Task: estimate the PET-OMat-S+D3(BJ) (machine-learned potential) result for ZrSiC2 [P63mc].
Answer: elastic modulus C44 19.39 GPa and Poisson's ratio ν_H in the Hill approximation 0.363

Task: estimate the MACE-MPA-0+D3(BJ) (machine-learned potential) result for tetragonal KScSn2O6 [P4/mmm].
Answer: lowest optical-branch frequency at the BZ center (negative for an imaginary mode) -265.3 cm⁻¹

Q: What does PW91 give for orthorhombic Ge3SiO8 [Immm]?
A: The theoretical VBM–CBM gap is 2.2 eV.

Q: What does DFT (PBEsol) give for tetragonal Nb3Mo3C4 [P4mm]?
A: The density of states within about 0.2 eV of the Fermi energy is 0.471 states/eV per atom.

Task: estimate the DFT (PBE) result for monoclinic Li2CdSiO4 [C2/m].
Answer: conduction-band effective mass 0.42 m₀

Q: What does DFT (PBEsol) give for a 2D form of germanium monoxide?
A: The hole effective mass (harmonic mean over directions) is 2.097 m₀.

Q: What does DFT (PBEsol) give for GeSi4C5 [P3m1] (remark: without LO-TO splitting)?
A: The maximum zone-center phonon frequency (no LO-TO splitting) is 910 cm⁻¹.

Q: What does DFT (PBE) give for tetragonal Fe2PtNi9 [P4/mmm]?
A: The total magnetic moment per atom is 0.9 μB/atom.

Task: estimate the SevenNet-0 (machine-learned potential) result for B20 ruthenium monosilicide ((001)-plane biaxial strain: +1.2%).
Answer: strain energy 1.769 meV/atom and mean in-plane normal stress in the tension-positive convention 1.879 GPa

Task: estimate the DFT (PBEsol) result for Sc2GeSiO7 [Cm] (remark: without LO-TO splitting).
Answer: maximum zone-center phonon frequency (no LO-TO splitting) 1072 cm⁻¹

Task: estimate the PET-OMAD-S (machine-learned potential) result for trigonal NaBSe2 [P3m1].
Answer: average volume per atom 21 Å^3/atom

Task: estimate the DFT (r2SCAN) result for Ge5SiN8 [R-3m] (-1.2% uniaxial strain along [1-100]).
Answer: average lateral strain 0.229 %

Task: estimate the PET-OMat-S+D3(BJ) (machine-learned potential) result for trigonal Al3As2Sb [P3m1] ((11-20)-plane biaxial strain: -3%).
Answer: strain energy 18.67 meV/atom and mean in-plane normal stress in the tension-positive convention -4.011 GPa

Q: What does DFT (PBE) give for orthorhombic KLaTi2O6 [Amm2]?
A: The theoretical minimum direct energy gap is 2.085 eV.

Q: What does DFT (PBE) give for ScGaP2O8 [P-4] (-2% biaxial strain in the (001) plane)?
A: The theoretical VBM–CBM gap is 5.0 eV.

Q: What does DFT (PBE) give for orthorhombic Sc2LuAl3O9 [Cmmm]?
A: The average volume per atom is 10 Å^3/atom.

Task: estimate the WC result for monoclinic CdZnO2 [Cm] (sheared by +1.12% between the [010] and [100] axes) (remark: doubtful: the gap is so narrow that the bands may be crossed or inverted).
Answer: theoretical VBM–CBM gap 0.1 eV

Task: estimate the revPBE+SOC result for a sheet of MoSe2.
Answer: ΔE_f -0.6 eV atom⁻¹

Q: What does MACE-MPA-0 (machine-learned potential) give for SnSiO4 [C2221]?
A: The lowest optical-branch frequency at the BZ center (negative for an imaginary mode) is 52.53 cm⁻¹.

Task: estimate the optB88-vdW result for WMo3Se8 [Pmm2] (remark: doubtful).
Answer: conduction-band effective mass 0.87 m₀

Task: estimate the CHGNet 0.3.0 (machine-learned potential) result for tetragonal PbLaV2O5 [P4/mmm] (remark: without LO-TO splitting).
Answer: maximum zone-center phonon frequency (no LO-TO splitting) 439 cm⁻¹

Q: What does DFT (PBEsol) give for Cs2Pb2Cl3Br3 [Pmmm] (+2.4% uniaxial strain along [010])?
A: The lattice parameter along the a axis is 5.575 Å, the cell length b is 6.036 Å, the unit cell dimension c is 11.48 Å, the ρ is 4.412 g/cc, the mean nearest-neighbour (NN) spacing is 3.092 Å and the d_min(Cl–first shell) is 2.784 Å.

Q: What does PBE+D3(BJ) give for trigonal Ga2SeS [P3m1] (under uniaxial strain of -1% in the [1-100] direction)?
A: The lattice parameter along the a axis is 3.669 Å, the unit cell dimension c is 15.66 Å, the ρ is 4.528 g/cc, the mean nearest-neighbour (NN) spacing is 2.412 Å, the d_min(S–first shell) is 2.373 Å and the maximum first-shell S–neighbour separation r_max is 2.381 Å.

Q: What does PW91 give for cubic lead titanate [Pm-3m] (Pmmm initial structure)?
A: The energy difference ΔE with respect to the P4mm phase is 36.38 meV/atom.